Calculated properties

Q: What does DD-RSH-CAM give for Er on C's site in Si2CN4 in Aea2 (remark: this charge state isn't settled)?
A: The dNN(Er–N) at q = -1 is 1.99 angstrom, the Er dopant offset from the lattice site at q = -1 is 1.77 angstrom, the dNN(Er–N) at q = -2 is 2.02 angstrom, the Er dopant offset from the lattice site at q = -2 is 1.75 angstrom, the dNN(Er–N) at q = -3 is 2.07 angstrom and the Er dopant offset from the lattice site at q = -3 is 1.75 angstrom.

Task: estimate the DD-RSH-CAM result for an erbium atom occupying a boron lattice site in monoclinic Al7BN8 in Cm (alloy with ordered site occupancies) (remark: this charge state isn't settled).
Answer: dNN(Er–N) at q = +1 2.17 angstrom, Er dopant offset from the lattice site at q = +1 0.15 angstrom, dNN(Er–N) at q = 0 2.19 angstrom, Er dopant offset from the lattice site at q = 0 0.18 angstrom, dNN(Er–N) at q = -2 2.17 angstrom and Er dopant offset from the lattice site at q = -2 0.16 angstrom